Simulation summary

Hf2ZrS6, 2D sheet | DFT (PBE) | electron affinity: 5.17 eV